Calculated properties

[rSCAN] hcp Cu (P63/mmc), at 9 GPa: electronic DOS in a window of about ±0.2 eV centered on the Fermi energy = 0.293 states/eV per atom, mean Fermi speed = 10.74 10⁵ m/s
[DFT-LDA] HfTaSe4 (C2/m), -3% biaxial strain in the (001) plane: electronic DOS in a window of about ±0.2 eV centered on the Fermi energy = 0.365 states/eV per atom
[DFT (PBEsol)] Hf5AlSiC3 (R3m, No. 160), (0001) in-plane biaxial strain of +1%: electronic DOS in a window of about ±0.2 eV centered on the Fermi energy = 0.308 states/eV per atom, E_strained − E_unstrained = 3.005 meV per atom, ⟨σ_∥⟩ (tension positive) = 3.517 GPa
[SCAN] Sn2C3Si3 (Cm), +2.25% uniaxial strain along [001]: electronic DOS in a window of about ±0.2 eV centered on the Fermi energy = 0.138 states/eV per atom